Calculated properties

r2SCAN meta-GGA predicts that a Si dangling bond (backed by three C) near the interface of SiO2 on the polar faces of 4H-SiC (model 3) (0.6 Å into the 4H-SiC from interface 1, the Si face, (0001), of 4H-SiC against SiO2, total charge 0, reaction: Si• + H2 → Si-H + H) (remark: one path at one site in one model; the same calculation in HSE06 missed its lab check) has an energy of the separated products relative to the separated reactants of 0.77 eV.